Simulation summary

[HSE06] 2H-molybdenum(IV) sulfide (space group No. 194), Cl at the S position adjacent to O at the S position (Cl_S–O_S), 2H polytype, lattice fixed to experiment, defect charge 0, point group Cs: mean distance from O to 3 Mo neighbours (for the defect's O) = 2.040 Å